First-principles data

amorphous Ga30Ge8As14Se48 (at.%); r²SCAN+rVV10 (remark: a learned potential made the glass); density ρ 4.790 g/cm^3; Young's modulus 37.1 GPa; average coordination number 3.18; average bond length 2.460 Å; formation energy -0.402 eV atom⁻¹
amorphous Ge50Si11Te39 (at.%); r²SCAN with HSE06's shift (remark: a learned potential made the glass); RI at 1550 nm 4.485
amorphous Ta54Ba25Zr21 oxide; r2SCAN (remark: a learned potential made the glass); ε_s 15.7
amorphous SnO2–SiO2 (78 mol% SnO2, 22 mol% SiO2); r²SCAN+rVV10 (remark: a learned potential made the glass); density ρ 5.617 g/cm^3; Young's modulus 109 GPa; mean cationic coordination number ⟨CN⟩ 5.49; average bond length 2.000 Å; formation energy -1.96 eV atom⁻¹